We ran PBEsol on a neutral C vacancy in CdZnC4N4S4 (space group I-4) (28-atom cell) and found that its total spin magnetic moment of the cell is 2 Bohr magnetons and its maximum local spin moment is 0.745 Bohr magnetons.
We ran r2SCAN on a neutral Cs vacancy in α-CsCl (space group Pm-3m) (32-atom cell) (remark: doubtful: the moment doesn't fit the electron count, so bands are partly filled on this k-mesh) and found that its total spin magnetic moment of the cell is 0.805 Bohr magnetons and its maximum local spin moment is 0.026 Bohr magnetons.
We ran vdW-DF on cobalt replacing nickel in NiFeSb (space group R3m, rhombohedral) (1 in 8) (remark: doubtful: the moment doesn't fit the electron count, so bands are partly filled on this k-mesh) and found that its total spin magnetic moment of the cell is 0.733 Bohr magnetons and its maximum local spin moment is 2.981 Bohr magnetons.
We ran r²SCANh on the neutral lithium vacancy (site 1 of 3) in Li₅SbO₅ (space group C2/m, monoclinic) (44-atom cell) (remark: doubtful) and found that its total spin magnetic moment of the cell is 0.500 Bohr magnetons and its maximum local spin moment is 0.113 Bohr magnetons.
We ran PBE on the neutral germanium vacancy (site 1 of 5) in Ge₅SnN₈ (space group Pm, monoclinic) (28-atom cell) and found that its total spin magnetic moment of the cell is 4 Bohr magnetons.
When Cu substituting for Ca (site 1 of 3) in CaZnO2 (space group P3m1) (1 in 12) is calculated with vdW-DF-C09, the total spin magnetic moment of the cell is 1 Bohr magnetons and the maximum local spin moment is 0.544 Bohr magnetons.
We ran PBE on hafnium replacing cerium in CeCuZnP₂ (space group P3m1, trigonal) (16.7% Hf) (remark: doubtful: the moment doesn't fit the electron count, so bands are partly filled on this k-mesh) and found that its total spin magnetic moment of the cell is 4.877 Bohr magnetons and its maximum local spin moment is 0.863 Bohr magnetons.
When a neutral Zr vacancy (next to 6 Se) in Zr3S2Se4 (space group P-3m1) (36-atom cell) is calculated with LDA (remark: doubtful), the total spin magnetic moment of the cell is 0.220 Bohr magnetons and the maximum local spin moment is 0.044 Bohr magnetons.
When titanium replacing indium (site 2 of 6) in In₆AlAs₇ (space group P1, triclinic) (1 in 12) is calculated with PBEsol (remark: doubtful: the moment doesn't fit the electron count, so bands are partly filled on this k-mesh), the total spin magnetic moment of the cell is 0.889 Bohr magnetons and the maximum local spin moment is 0.621 Bohr magnetons.
We ran PBE+D3(BJ) on a neutral N vacancy (site 1 of 2) in beta-Si3N4 (space group P63/m) (28-atom cell) (remark: doubtful) and found that its total spin magnetic moment of the cell is 0.500 Bohr magnetons and its maximum local spin moment is 0.132 Bohr magnetons.
When the neutral zinc vacancy in hexagonal zinc sulfide (36-atom cell) is calculated with PBE+D4, the total spin magnetic moment of the cell is 0.000 Bohr magnetons and the maximum local spin moment is 0.000 Bohr magnetons.
When silicon replacing indium (site 4 of 8) in In₈Te₃Se₃S₂ (space group P3m1, trigonal) (4.17% Si) is calculated with PBE+D3 (remark: doubtful), the total spin magnetic moment of the cell is 0.098 Bohr magnetons and the maximum local spin moment is 0.010 Bohr magnetons.